Computed values

Within DFT (PBEsol), orthorhombic P1 Ta1 V1 in Pnma is found to have a mass density of 10.72 g cm⁻³ and a DOS at E_F of 0.63 per eV per atom.

tetragonal As2 Fe1 Mn1 Na1 in I-4m2 was studied in r2SCAN meta-GGA, where its mass density equals 4.60 g cm⁻³, its energy relative to the most stable decomposition products equals 47 meV atom⁻¹, its cohesive energy E_c equals 3.35 eV per atom and its DOS at E_F equals 0.25 per eV per atom.

rhombohedral Bi4 O12 Ti3 in R3 was studied in r2SCAN meta-GGA, where its mass density equals 7.93 g cm⁻³, its energy relative to the most stable decomposition products equals 53 meV atom⁻¹ and its cohesive energy E_c equals 5.25 eV per atom. In the lab, Bi4 O12 Ti3 (orthorhombic, Aea2) shows a density of 7.85 g/cm³.

Within r²SCAN+rVV10, rhombohedral F1 O3 Se1 Tl3 in R3m is found to have a mass density of 7.79 g cm⁻³ and a cohesive energy E_c of 3.56 eV per atom.

rhombohedral Mo3 Sn2 Ti3 in R32 was studied in r2SCAN meta-GGA, where its mass density equals 8.19 g cm⁻³, its energy relative to the most stable decomposition products equals 16 meV atom⁻¹, its cohesive energy E_c equals 4.93 eV per atom and its DOS at E_F equals 0.80 per eV per atom.

Within r2SCAN meta-GGA, cubic Rb2TiF6 in Fm-3m is found to have a mass density of 3.51 g cm⁻³, an energy relative to the most stable decomposition products of 19 meV atom⁻¹ and a cohesive energy E_c of 4.79 eV per atom. When Rb2TiF6 (P-3m1) is measured, the density is 3.6 g/cm³.

Within r²SCAN+rVV10, cubic Mg3 O1 Pb1 in Pm-3m is found to have a mass density of 5.93 g cm⁻³, an energy relative to the most stable decomposition products of 203 meV atom⁻¹, a cohesive energy E_c of 3.38 eV per atom and a DOS at E_F of 0.08 per eV per atom.

tetragonal Te5 Y1 in P4/nmm was studied in r²SCAN+rVV10, where its mass density equals 6.31 g cm⁻³, its energy relative to the most stable decomposition products equals 59 meV atom⁻¹, its cohesive energy E_c equals 3.47 eV per atom and its DOS at E_F equals 0.41 per eV per atom.

Within r2SCAN meta-GGA, LaOsSi in P4/nmm is found to have a mass density of 9.07 g cm⁻³, an energy relative to the most stable decomposition products of -39 meV atom⁻¹, a cohesive energy E_c of 6.28 eV per atom and a DOS at E_F of 0.72 per eV per atom.

CaMgFeH6 in F-43m was studied in DFT (PBE), where its mass density equals 2.76 g cm⁻³, its energy relative to the most stable decomposition products equals 18 meV atom⁻¹ and its cohesive energy E_c equals 2.84 eV per atom.

tetragonal Nb1 O4 Rh1 in I41md was studied in r²SCAN+rVV10, where its mass density equals 6.46 g cm⁻³, its energy relative to the most stable decomposition products equals -9 meV atom⁻¹ and its cohesive energy E_c equals 6.11 eV per atom.

Within r²SCAN+rVV10, cubic CsGeCl3 in Pm-3m is found to have a mass density of 3.61 g cm⁻³, an energy relative to the most stable decomposition products of 20 meV atom⁻¹ and a cohesive energy E_c of 3.33 eV per atom. In experiments on CsGeCl3 (hexagonal), the density is 3.15 g/cm³ (298 K).

tetragonal Al2 Ga1 Nb1 in I4/mmm was studied in r2SCAN meta-GGA, where its mass density equals 5.70 g cm⁻³, its energy relative to the most stable decomposition products equals -12 meV atom⁻¹, its cohesive energy E_c equals 4.58 eV per atom and its DOS at E_F equals 0.09 per eV per atom.

orthorhombic Ba2 Ge1 P1 in Pnma was studied in r²SCAN+rVV10, where its mass density equals 4.53 g cm⁻³, its energy relative to the most stable decomposition products equals 138 meV atom⁻¹, its cohesive energy E_c equals 3.91 eV per atom and its DOS at E_F equals 0.37 per eV per atom.

K2MgCl4 in I4/mmm was studied in optB86b-vdW, where its mass density equals 2.16 g cm⁻³ and its energy relative to the most stable decomposition products equals 17 meV atom⁻¹.

orthorhombic As2 Cd1 Li4 in Pmm2 was studied in r²SCAN+rVV10, where its mass density equals 4.05 g cm⁻³, its energy relative to the most stable decomposition products equals 26 meV atom⁻¹ and its cohesive energy E_c equals 2.68 eV per atom.

orthorhombic N1 Na1 O1 Ti1 in Pbcm was studied in r2SCAN meta-GGA, where its mass density equals 3.27 g cm⁻³, its energy relative to the most stable decomposition products equals 15 meV atom⁻¹ and its cohesive energy E_c equals 5.41 eV per atom.

Within r²SCAN+rVV10, LaAcCrS4 in I4mm is found to have a mass density of 5.63 g cm⁻³, an energy relative to the most stable decomposition products of 63 meV atom⁻¹ and a cohesive energy E_c of 5.47 eV per atom.

zinc-blende MnSe in F-43m was studied in r2SCAN meta-GGA, where its mass density equals 4.46 g cm⁻³, its energy relative to the most stable decomposition products equals -204 meV atom⁻¹ and its cohesive energy E_c equals 3.82 eV per atom. Experiment gives MnSe (cubic, Fm-3m) a density of 5.59 g/cm³ (288 K). Experiment gives MnSe (α, Fm-3m) a cohesive energy of 697.9 kJ/mol (0 K, mass spectrometry).

trigonal Mg2 P2 Pb1 in P-3m1 was studied in r2SCAN meta-GGA, where its mass density equals 4.64 g cm⁻³, its energy relative to the most stable decomposition products equals 40 meV atom⁻¹ and its cohesive energy E_c equals 3.14 eV per atom.

hexagonal H6 La1 Rh4 in P-6m2 was studied in r2SCAN meta-GGA, where its mass density equals 8.37 g cm⁻³, its energy relative to the most stable decomposition products equals 191 meV atom⁻¹, its cohesive energy E_c equals 3.81 eV per atom and its DOS at E_F equals 0.44 per eV per atom.

Within r²SCAN+rVV10, rhombohedral Cl2 S2 Sn3 in R-3m is found to have a mass density of 4.41 g cm⁻³, an energy relative to the most stable decomposition products of 111 meV atom⁻¹ and a cohesive energy E_c of 3.45 eV per atom.

Within r²SCAN+rVV10, tetragonal Al2 K1 Na1 Te4 in I422 is found to have a mass density of 4.30 g cm⁻³, an energy relative to the most stable decomposition products of 7 meV atom⁻¹ and a cohesive energy E_c of 3.32 eV per atom.

Within r²SCAN+rVV10, orthorhombic Au1 Rb1 Se1 in Cmcm is found to have a mass density of 6.39 g cm⁻³, an energy relative to the most stable decomposition products of -43 meV atom⁻¹ and a cohesive energy E_c of 3.26 eV per atom.

cubic Li1 Po1 in Fm-3m was studied in r²SCAN+rVV10, where its mass density equals 7.20 g cm⁻³, its energy relative to the most stable decomposition products equals 276 meV atom⁻¹, its cohesive energy E_c equals 2.50 eV per atom and its DOS at E_F equals 0.71 per eV per atom.

orthorhombic Ba1 Cu1 Na1 O3 in Cmcm was studied in r²SCAN+rVV10, where its mass density equals 5.29 g cm⁻³ and its cohesive energy E_c equals 4.37 eV per atom.

tetragonal Sb1 Se1 Th1 in P4/nmm was studied in r²SCAN+rVV10, where its mass density equals 9.02 g cm⁻³, its energy relative to the most stable decomposition products equals 17 meV atom⁻¹, its cohesive energy E_c equals 5.42 eV per atom and its DOS at E_F equals 0.43 per eV per atom.

cubic Lu1 Rh1 Zn2 in Fm-3m was studied in r²SCAN+rVV10, where its mass density equals 10.68 g cm⁻³, its energy relative to the most stable decomposition products equals 200 meV atom⁻¹, its cohesive energy E_c equals 3.91 eV per atom and its DOS at E_F equals 0.70 per eV per atom.

Within r²SCAN+D4, monoclinic Mo1 O3 in Cm is found to have a mass density of 3.73 g cm⁻³ and an energy relative to the most stable decomposition products of 110 meV atom⁻¹. As measured, Mo1 O3 (orthorhombic, Pnma) has a density of 4.692 g/cm³.

orthorhombic C4 Ca2 Li1 Sc1 in Immm was studied in r2SCAN meta-GGA, where its mass density equals 2.67 g cm⁻³, its cohesive energy E_c equals 5.21 eV per atom and its DOS at E_F equals 0.379 per eV per atom.

trigonal Co2 Li1 Mg1 P2 in P-3m1 was studied in DFT (PBE), where its mass density equals 4.56 g cm⁻³, its cohesive energy E_c equals 3.89 eV per atom and its DOS at E_F equals 0.52 per eV per atom.

Within DFT-LDA, Zr3Cu in P4/mmm is found to have a mass density of 7.39 g cm⁻³ and a DOS at E_F of 0.79 per eV per atom.